DFT results

## trigonal MgTe (No. 156)
PBEsol results
remark: without LO-TO splitting
ω_max(Γ): 281 cm^-1

## ScCu5 (F-43m)
SevenNet-0 (machine-learned potential) results
remark: without LO-TO splitting
ω_max(Γ): 326 cm^-1

## tetragonal Al7P2As2Sb3 (No. 119)
PBEsol results
remark: without LO-TO splitting
ω_max(Γ): 410 cm^-1

## monoclinic SnSi7 (No. 8), +1.6% (001) biaxial strain
r2SCAN results
remark: without LO-TO splitting
ω_max(Γ): 493 cm^-1